{"compound": "bismuth nickelate (BiNiO3)", "space_group": "P21/c", "method": "r2SCAN+rVV10", "remark": "the magnetic order is undecided", "magnetization M [Bohr magnetons per atom]": 0.20}